{"compound": "Ta5Ru6Al", "space_group": "#71", "method": "DFT-r2SCAN", "E_f [eV per atom]": -0.50}
{"compound": "Rb2K2IrO4", "space_group": "#12", "method": "DFT-r2SCAN", "E_f [eV per atom]": -1.36}